Task: estimate the r²SCAN+rVV10 result for EtCOOH adsorbed on Ru(0001), with a full layer of H in fcc hollows (coverage 0.99 per nm², intact).
Answer: shortest nonbonded distance from adsorbate O to surface Ru 3.40 Å